At the HSE12 level, HfZrNi2Ge4 in P4mm shows a DOS near EF (about ±0.4 eV) of 0.370 states/eV per atom.

According to AM05, a neutral Ti vacancy in Sr2TiAlO6 in Fm-3m (40-atom cell) has a DOS near EF (about ±0.4 eV) of 0.754 states/eV per atom.

According to optB88-vdW, cubic LaYAuZn in F-43m, no. 216 has a DOS near EF (about ±0.4 eV) of 0.958 states/eV per atom.

According to mBEEF, In incorporated on the Al sublattice (11-fold site) in orthorhombic NpAl4 in Imma, no. 74 (x_In = 12.5%) (remark: not the ground state) has a DOS near EF (about ±0.4 eV) of 0.986 states/eV per atom, a spin polarisation in the vicinity of the Fermi level of 57.48 %, a net spin magnetisation per cell of 8.022 μB and a largest atomic spin magnetic moment of 3.727 μB.

At the PBEsol level, the neutral H interstitial in cubic NbCo4Ag in F-43m, no. 216 (24-atom supercell) shows a DOS near EF (about ±0.4 eV) of 1.234 states/eV per atom, a spin polarisation in the vicinity of the Fermi level of -45.00 %, a net spin magnetisation per cell of 10.67 μB and a largest atomic spin magnetic moment of 0.937 μB.

According to HSE06, Bi incorporated on the Ir sublattice in orthorhombic CaIrO3 in Cmcm, no. 63 (substitution level 1/6) has a DOS near EF (about ±0.4 eV) of 0.215 states/eV per atom.

According to HSE06, Mn incorporated on the Co sublattice in tetragonal TiCoNiZn in I-4m2, no. 119 (substitution level 1/8) has a DOS near EF (about ±0.4 eV) of 0.333 states/eV per atom.

At the HSE06 level, O incorporated on the N sublattice (site 1 of 7) in orthorhombic Ta3Nb4N7 in Amm2, no. 38 (x_O = 7.14%) shows a DOS near EF (about ±0.4 eV) of 0.097 states/eV per atom.

According to AM05, the neutral O interstitial in tetragonal CaAg2Si2 in I4/mmm, no. 139 (25-atom supercell) has a DOS near EF (about ±0.4 eV) of 0.305 states/eV per atom.

According to PBEsol, ZrRu2Si2 in I4/mmm has a DOS near EF (about ±0.4 eV) of 0.461 states/eV per atom, a VRH shear modulus G of 84.22 GPa, a VRH Young's modulus of 222.0 GPa, a c11 of 306.4 GPa, a c12 of 150.6 GPa and a c13 of 150.6 GPa.

According to HSE06, tetragonal Hf2CuAs4 in P-4m2, no. 115 has a DOS near EF (about ±0.4 eV) of 0.165 states/eV per atom.

At the HISS level, Zr7TaAu2C4As2 in Cm (far pair) shows a DOS near EF (about ±0.4 eV) of 0.391 states/eV per atom.

At the HSE06 level, trigonal Nb4VC2N3 in P3m1, no. 156 shows a DOS near EF (about ±0.4 eV) of 0.386 states/eV per atom.

At the PBEsol level, Zr incorporated on the Nb sublattice (site 3 of 4) in monoclinic Nb4IrPd3Si4 in Pm, no. 6 (substitution level 1/8) shows a DOS near EF (about ±0.4 eV) of 0.528 states/eV per atom.

At the r2SCAN level, Zr incorporated on the La sublattice (site 3 of 3) in monoclinic BaLa5Sb6 in C2/m, no. 12 (substitution level 1/15) shows a DOS near EF (about ±0.4 eV) of 0.396 states/eV per atom.

At the HSE06+D3(BJ) level, P substituting for S (site 2 of 3) in MoVS3Se in Pmm2 (1 in 12) shows a DOS near EF (about ±0.4 eV) of 0.261 states/eV per atom.

According to r2SCAN, Pt incorporated on the Pd sublattice (site 2 of 4) in tetragonal HfPd9Zn2 in P4/mmm, no. 123 (substitution level 1/36) has a DOS near EF (about ±0.4 eV) of 0.761 states/eV per atom.

At the r2SCAN level, Ti substituting for Cr in WMoCrC3 in P-6 (1 in 6) shows a DOS near EF (about ±0.4 eV) of 0.322 states/eV per atom.

At the r2SCAN+D3(BJ) level, a neutral Au-site vacancy in cubic AuCuSi in F-43m, no. 216 (24-atom supercell) (remark: doubtful: the cell's symmetry or starting geometry may have kept it from a lower structure) shows a DOS near EF (about ±0.4 eV) of 0.360 states/eV per atom.

At the PBEsol level, tetragonal MgIrZn2 in I4/mmm, no. 139 shows a DOS near EF (about ±0.4 eV) of 0.351 states/eV per atom.

According to PBEsol, P incorporated on the B sublattice (6-fold site) in trigonal TaFeB in P31m, no. 157 (substitution level 1/9) has a DOS near EF (about ±0.4 eV) of 0.575 states/eV per atom and a largest atomic spin magnetic moment of 0.001 μB.

At the SOGGA level, NdTl3 in Pm-3m shows a DOS near EF (about ±0.4 eV) of 1.902 states/eV per atom and a largest atomic spin magnetic moment of 3.158 μB.

At the PBEsol level, neutral antisite Ga on the Co sublattice in tetragonal CrCo2GaC in P4/mmm, no. 123 (30-atom supercell) shows a DOS near EF (about ±0.4 eV) of 0.765 states/eV per atom, a spin polarisation in the vicinity of the Fermi level of -27.36 %, a net spin magnetisation per cell of 13.38 μB and a largest atomic spin magnetic moment of 0.927 μB.

According to TM, Ga incorporated on the Si sublattice in hexagonal YAuSi in P63/mmc, no. 194 (substitution level 1/8) has a DOS near EF (about ±0.4 eV) of 0.473 states/eV per atom.

At the PBEsol level, Ga substituting for Ti in Ti3Pt in Pm-3n (1 in 24) shows a DOS near EF (about ±0.4 eV) of 1.137 states/eV per atom.

At the r2SCAN+SOC level, Sb substituting for Ir in Nb3Ir in Pm-3n (1 in 8) shows a DOS near EF (about ±0.4 eV) of 0.728 states/eV per atom.

At the r2SCAN level, a neutral C interstitial in CeIrAlH2 in P63/mmc (30-atom cell) shows a DOS near EF (about ±0.4 eV) of 0.604 states/eV per atom, a spin polarisation in the vicinity of the Fermi level of 44.45 % and a largest atomic spin magnetic moment of 0.828 μB.

At the SG4 level, hexagonal Y2RuIn3 in P63/mmc, no. 194 shows a DOS near EF (about ±0.4 eV) of 0.591 states/eV per atom.

According to HSE03, CaNi2 in P63/mmc has a DOS near EF (about ±0.4 eV) of 0.459 states/eV per atom.

According to r2SCAN, orthorhombic PtPdAl in Pnma, no. 62 has a DOS near EF (about ±0.4 eV) of 0.321 states/eV per atom.

According to PBEsol, W incorporated on the Zr sublattice (next to 4 Hf, 4 Zn and 4 Zr) in tetragonal HfZr4Zn3 in P4/mmm, no. 123 (substitution level 1/16) has a DOS near EF (about ±0.4 eV) of 0.824 states/eV per atom.

At the PBEsol level, Ni substituting for Zn (site 3 of 3) in MgLa2Zn4Si3 in P-4m2 (25% Ni) shows a DOS near EF (about ±0.4 eV) of 0.371 states/eV per atom.